First-principles data

| formula | symmetry | case | theory | remark | result |
|---|---|---|---|---|---|
| cubic SrTiPb2O6 (strontium titanium lead oxide) | F-43m, cubic | - | EV93 | doubtful | reciprocal of the direction-averaged inverse hole effective mass 1.448 m_e |
| wolframite-type MnMoO4 | P2/c | -2.25% biaxial strain in the (001) plane | LC-ωPBE | - | largest atomic spin magnetic moment 4.517 μ_B |
| cubic Bi2Ge2O7 | Fd-3m, cubic | - | TM | - | computed E_gap 2.47 eV |
| orthorhombic C2H6Cl5TaTe | Cmc21, orthorhombic | under 4 GPa | r2SCAN+D3(BJ) | - | d_max from H to its first coordination shell 1.085 Å; volume change -16.71 % |
| tetragonal Pt-Au-Cu compound Pt4AuCu5 | P4/mmm, tetragonal | - | EAM (force field) | without LO-TO splitting | highest-frequency Γ mode without LO–TO splitting 235 cm-1 |
| orthorhombic CLaPRu2 | Cmcm, orthorhombic | - | r²SCAN | doubtful: it includes the strain energy of another functional's geometry | formation energy -0.74 eV atom⁻¹ |
| trigonal As2Se5Sn2 | P-3m1, trigonal | P-3m1 ordering, 0% unlike pairs | r2SCAN+rVV10 | - | formation energy -0.19 eV atom⁻¹ |
| monoclinic Cr3Hf2Ta3C8 (chromium hafnium tantalum carbide) | P2/m, monoclinic | - | r²SCAN | - | magnetic moment per atom 0.42 μB/atom |